{"compound": "La5GdN6", "space_group": "P1", "method": "DFT-r2SCAN", "electron band mass [mₑ]": 0.90}
{"compound": "GeSi2H", "space_group": "P-3m1", "method": "r²SCAN+rVV10", "electron band mass [mₑ]": 0.32}
{"compound": "Tl5GaCl8 (thallium gallium chloride)", "space_group": "F-43m", "method": "r²SCAN+rVV10", "electron band mass [mₑ]": 2.10}
{"compound": "K5PaO5 (potassium protactinium oxide)", "space_group": "C2/m", "method": "DFT-r2SCAN", "electron band mass [mₑ]": 0.87}
{"compound": "Tl3CdNi2F9 (thallium cadmium nickel fluoride)", "space_group": "P-3m1", "method": "r²SCAN+U", "electron band mass [mₑ]": 0.71}
{"compound": "CaMg3Br8", "space_group": "R-3m", "method": "r²SCAN+rVV10", "electron band mass [mₑ]": 0.33}
{"compound": "Ce2Ba3O5F2", "space_group": "I4/mmm", "method": "r²SCAN+U", "electron band mass [mₑ]": 0.89}
{"compound": "NaAs4O6At", "space_group": "P6/mmm", "method": "r²SCAN+rVV10", "electron band mass [mₑ]": 0.47}
{"compound": "K4AgBr5 (potassium silver bromide)", "space_group": "I4", "method": "r²SCAN+rVV10", "electron band mass [mₑ]": 0.42}
{"compound": "CsRbNaSb (cesium rubidium sodium antimonide)", "space_group": "P-3m1", "method": "r²SCAN+rVV10", "electron band mass [mₑ]": 0.19}
{"compound": "LiCuNpS3", "space_group": "Cmcm", "method": "DFT-r2SCAN", "electron band mass [mₑ]": 7.40}
{"compound": "Co3(BO3)2 (cobalt(II) orthoborate)", "space_group": "P2_12_12", "method": "r²SCAN+U", "electron band mass [mₑ]": 14.00}
{"compound": "α-dipotassium ditelluride", "method": "r²SCAN+rVV10", "electron band mass [mₑ]": 0.25}
{"compound": "Ca3SeF3", "space_group": "R-3", "method": "DFT-r2SCAN", "electron band mass [mₑ]": 2.00}
{"compound": "Li4SmTb3Se8 (lithium samarium terbium selenide)", "space_group": "R-3m", "method": "DFT-r2SCAN", "electron band mass [mₑ]": 0.48}
{"compound": "Ag2NCl3", "space_group": "C2/m", "method": "r²SCAN+rVV10", "electron band mass [mₑ]": 4.30}
{"compound": "Fr2HF", "space_group": "I41/amd", "method": "r²SCAN+rVV10", "electron band mass [mₑ]": 0.64}
{"compound": "SrGa2S4 (strontium gallium sulfide)", "space_group": "I422", "method": "DFT-r2SCAN", "electron band mass [mₑ]": 0.45}
{"compound": "Cs3SrMn2Cl9 (cesium strontium manganese chloride)", "space_group": "P-3m1", "method": "r²SCAN+U+rVV10", "electron band mass [mₑ]": 6.50}
{"compound": "LiNiAmF6 (lithium nickel americium fluoride)", "space_group": "P-31c", "method": "r²SCAN+U", "electron band mass [mₑ]": 47.00}
{"compound": "CdSbS2Br", "space_group": "C2/m", "method": "DFT-r2SCAN", "electron band mass [mₑ]": 0.45}
{"compound": "AuZrF6", "space_group": "P-1", "method": "r²SCAN+rVV10", "electron band mass [mₑ]": 32.00}
{"compound": "MgBr6 (magnesium bromide)", "space_group": "P-1", "method": "r²SCAN+rVV10", "electron band mass [mₑ]": 0.44}
{"compound": "LiBi2IrO6", "space_group": "P21/c", "method": "DFT-r2SCAN", "electron band mass [mₑ]": 3.30}
{"compound": "Al2AmSe4 (aluminum americium selenide)", "space_group": "Cccm", "method": "r²SCAN+rVV10", "electron band mass [mₑ]": 0.59}
{"compound": "NaGdO2 (sodium gadolinium oxide)", "space_group": "I4_1/amd", "method": "DFT-r2SCAN", "electron band mass [mₑ]": 0.45}
{"compound": "LaHf2F11", "space_group": "Ibam", "method": "DFT-r2SCAN", "electron band mass [mₑ]": 31.00}
{"compound": "Ba3B10O17Br2", "space_group": "C2/c", "method": "DFT-r2SCAN", "electron band mass [mₑ]": 0.60}
{"compound": "Hf2ON2", "space_group": "P1", "method": "DFT-r2SCAN", "electron band mass [mₑ]": 0.70}
{"compound": "Sr2AcPaSb4 (strontium actinium protactinium antimonide)", "space_group": "P2/m", "method": "r²SCAN+rVV10", "electron band mass [mₑ]": 1.20}
{"compound": "C7H4Cl2N4", "space_group": "P2_1/c", "method": "r²SCAN+rVV10", "electron band mass [mₑ]": 2.40}
{"compound": "C16H18OS", "space_group": "P-1", "method": "r²SCAN+rVV10", "electron band mass [mₑ]": 10.00}